compound	space group	method	states at Fermi level with spin-orbit coupling [per eV per atom]
TbRhSn	No. 189	DFT (r2SCAN)	0.66